Q: What does PBE0-D3(BJ)//ωB97X-D3(BJ) give for the gas-phase dissociative electron attachment e⁻ + AsPhCl2 → AsCl2 + Ph⁻ (remark: not checked against measurements)?
A: The reaction threshold energy from thermochemistry at 0 K is 2.10 eV.